{"formula": "orthorhombic HfSnO4", "sg": "Cmmm, no. 65", "xc": "r2SCAN with the gap of HSE06, with independent particles", "maximum refractive index over all polarization directions at a wavelength of 532 nm": 2.08}
{"formula": "trigonal GaSiO3", "sg": "P-31m, no. 162", "xc": "r2SCAN with the gap of HSE06, with independent particles", "maximum refractive index over all polarization directions at a wavelength of 532 nm": 1.85}